According to r²SCAN, TiCr$_{2}$SiC$_{4}$ (space group P3m1) (remark: doubtful; without LO-TO splitting) has a highest optical phonon frequency at Γ of 753 cm^-1.
According to r²SCAN, CuIn$_{5}$S$_{4}$Se$_{4}$ (space group P-42m) (remark: without LO-TO splitting) has a highest optical phonon frequency at Γ of 323 cm^-1.
At the PET-OMat-S (machine-learned potential) level, SbAlB$_{2}$P$_{4}$ (space group Pm) (on the lattice of GaAlB2P4) (remark: without LO-TO splitting) shows a highest optical phonon frequency at Γ of 716 cm^-1.
At the GGA-PBEsol level, Ir$_{2}$CuZn (space group P4mm) (+1.5% uniaxial strain along [100]) (remark: without LO-TO splitting) shows a highest optical phonon frequency at Γ of 229 cm^-1.